Simulation summary

| Crystal | Space group | Theory | V(300 K) from an ML potential including phonons [A^3/atom] |
|---|---|---|---|
| Sc₂ZrS₅ | C2/m | a learned potential, at 300 K with vibrations, on a structure that the potential relaxed and DFT didn't | 21.81 |